DFT results

clean p(2×2)-reconstructed Si(100) surface with asymmetric dimers, band of the antisymmetric N-C stretch of CH3 bonded to N (the highest in wavenumber of 3 such; one mode per cell) at the reacting site after the step HfCp(NMe2)3 → Hf(C5H5)(NMe2)2* + NMe2*, 1.2 nm² cell by r2SCAN+rVV10 (remark: the product may have lower forms) -> average length of the stretching bonds 1.452 Å, bond-parallel Cartesian force constant k∥ between the two bonded atoms 20.0 eV/Å²
Q³ α-cristobalite SiO2(101) surface (4.9 SiOH nm⁻²), band of the symmetric O-C stretch of CH bonded to two O (mixed with the bend of CH bonded to two O; one mode per cell) at the reacting site after the step O-HfCl3* + HCOOH → O-HfCl2(O2CH)* + HCl (earlier: HfCl4 binds at O-H and loses Cl as HCl), 1.6 nm² cell by r2SCAN+rVV10 (remark: the product may have lower forms) -> average length of the stretching bonds 1.273 Å, bond-parallel Cartesian force constant k∥ between the two bonded atoms 44.3 eV/Å², contribution of the assigned motion to the band 49 %
β-Si3N4(0001) surface terminated with 6.0 NH2 and 6.0 NH per nm², band of the symmetric C-H stretch of CH3 bonded to C (6 modes per cell) at the reacting site after the step N-H* + Mo(NtBu)2(NMe2)2 → N-Mo(NtBu)2(NMe2)* + HNMe2, 1.5 nm² cell by rev-vdW-DF2 (remark: the product may have lower forms) -> average length of the stretching bonds 1.102 Å
amorphous InGaZnO4 slab bearing 6.9 OH per square nanometer of surface, band of the In-O stretch of OH bonded to Al and In (mixed with the bend of OH bonded to Al and In; the lower in wavenumber of 2 such; one mode per cell) at the reacting site before the step O-H* + O-AlMe2* → (O)2AlMe* + CH4 (earlier: AlMe3 monomer binds at O-H and loses Me as CH4), 1.2 nm² cell by DFT (PBEsol) (remark: one small patch, and a learned potential made the glass) -> average length of the stretching bonds 2.179 Å
bare Ru(0001), band of the Ru-F stretch of F bonded to Ru and W (2 modes per cell) at the reacting site after the step WF4* → WF3* + F* (earlier: WF6 dissociates at its bond to F, then the fragment gives F to the face), 1.0 nm² cell by DFT (PBEsol) (remark: the product may have lower forms) -> average length of the stretching bonds 2.202 Å